DFT results

Th2IrH3O2 (space group I4mm) by r2SCAN+rVV10 => formation energy per atom -1.89 eV atom⁻¹
(211)-oriented β-cobalt aluminide surface by r2SCAN => electron work function 4.57 eV